DFT results

Calculations on orthorhombic La$_2$In$_3$Ge$_3$ (space group Pmmm, no. 47) with r2SCAN meta-GGA yield a calculated band gap of 0.00 eV. With DD-r2SCANH with spin-orbit coupling, we obtain for CuBC4N4 (space group P-43m) a calculated band gap of 6.30 eV.